When Sc4CoNi3Ga8 (Cm) is calculated with HSE06, the atomic volume is 15.4 Å³/atom.

We ran vdW-DF on S (P21/c) (at 4 GPa) and found that its direction-averaged hole mass mh (harmonic mean) is 1.109 m_0.

When C7H8O2Te (P-1) is calculated with rVV10, the computed Eg (direct) is 1.874 eV.

We ran PBEsol on the barium titanium oxide BaTi2O5 (C2/m) (at 12 GPa) and found that its average electron effective mass is 0.81 m_0.

When Y4SiGeS2 (Cmmm) is calculated with OFR2, the DOS within ~0.2 eV of EF is 0.182 states/eV per atom.

When C24H10F24N10Rh2 (P-1) is calculated with TM, the computed Eg (direct) is 2.594 eV.

We ran rSCAN on Al6NP4As (P3m1) (at 8 GPa) and found that its atomic volume is 17.7 Å³/atom.

When intermetallic Nb2NiAl3 (R-3m) is calculated with LDA, the single-crystal elastic constant C33 is 331.1 GPa, the single-crystal elastic constant C44 is 114.0 GPa, the Voigt-Reuss-Hill Poisson ratio ν_VRH is 0.231, the longitudinal wave speed cL in a polycrystal is 7.285 km/s, the transverse elastic wave velocity in the polycrystal is 4.307 km/s and the Debye temperature from elastic wave velocities is 585.5 K.

We ran r2SCAN+D3(BJ)-ATM on C4H10N4Te2 (P-1) (at 4 GPa) and found that its average electron effective mass is 2.16 m_0.

We ran PBEsol on TlInCuCl2Br2 (Cmmm) and found that its ΔE relative to the Cmcm configuration is 0.894 meV atom⁻¹.

We ran HISS+SOC on the barium zirconium selenide Ba4Zr3Se10 (I4/mmm) and found that its computed band gap Eg is 0.91 eV.

When the strontium hafnium sulfide Sr2HfS4 (Pbam) is calculated with PET-OMAD-S (machine-learned potential) (remark: without LO-TO splitting), the highest-frequency Γ mode without LO–TO splitting is 330 cm^-1.